DFT results

According to MS0, a (1 1 0)-oriented surface of tetragonal CoIrMo2 [P4/mmm] (7.6 Å film) has a computed band-gap energy of 0.0 eV.